Rb₂NaLi₃H₆ (C2, No. 5) by r²SCAN+D3(BJ) -> mean electronic relative permittivity 3.059, long-wavelength refractive index (mean over directions) 1.749
HfSi₂C₃ (Imm2, No. 44) by HSE06 (remark: without LO-TO splitting) -> highest zone-center phonon 813 cm⁻¹
MgPbP2O8 (C2/m) by B3PW91 -> computed smallest direct gap 3.092 eV
Mg₂Pd₃Ga (P3̄m1, No. 164) by r²SCAN -> resistivity times mean free path, ρλ (along c) 9.531 10⁻¹⁶ Ω m²